Computed values

CaCu2S2 [P-3m1], (11-20) surface, 15.4 Å film by HSE06 -> average nearest-neighbor distance 2.437 Å, vertical distance between the film's topmost and bottommost nuclei 13.87 Å, minimum distance between any two atoms 2.258 Å
Li2TeI6 [R-3], sheet, 1 layer by HSE06+D3 -> average nearest-neighbor distance 2.944 Å, thickness t measured between outermost atomic centres 3.388 Å, unit-cell edge length a 7.298 Å
S7 Se1 Sn3 Ti1 [Pm], 2D slab, 2-layer slab by HSE06+D3 -> average nearest-neighbor distance 2.514 Å, thickness t measured between outermost atomic centres 9.207 Å, mean layer spacing 6.144 Å
MnP-type PdSn(110), d$_{slab}$ = 9.9 Å by r2SCAN -> average nearest-neighbor distance 2.638 Å, vertical distance between the film's topmost and bottommost nuclei 9.160 Å, minimum distance between any two atoms 2.581 Å